DFT results

formula; space group; system; theory; average DOS within approximately ±0.4 eV of the Fermi level [states/eV per atom]
HfZrMoRh; F-43m; neutral Zr vacancy, 32-atom cell; SCAN+rVV10; 0.875